Computed values

## W3Au (Fm-3m)
EAM (force field) results
remark: doubtful: the cell and its end members may not have kept one structure
energy of mixing from W and Au in the Im-3m structure: 472.2 meV/atom

## WAu₃ (Fm-3m, #225)
MACE-MPA-0 (machine-learned potential) results
remark: doubtful: the cell and its end members may not have kept one structure
energy of mixing from W and Au in the Im-3m structure: 519.4 meV/atom